Formula	Method	Remark	log10(kd/s⁻¹) for desorption at 200 °C	log10(kd/s⁻¹) for desorption at 300 °C	log10(kd/s⁻¹) for desorption at 400 °C
N/Ti-terminated TiN(100) with adsorbed HI	detailed balance with unit sticking on rev-vdW-DF2	this method missed its lab check on binding energies	11.2	11.7	12.1